Computed values

We ran r²SCAN-D4/SMD//B3LYP-D4 with no outer waters on the aqueous conversion of [Bi(C2O4)(OH)(H2O)3] (pentagonal pyramidal, singlet, ligand bound by 2 carboxyl O) to [Bi(C2O4)(OH)(H2O)2] (square pyramidal, singlet, ligand bound by 2 carboxyl O) (balanced by liquid water; ligand, in any protonation state: oxalate) (remark: not checked against measurements) and found that its standard Gibbs energy change at 25 °C is -2.0 kJ/mol.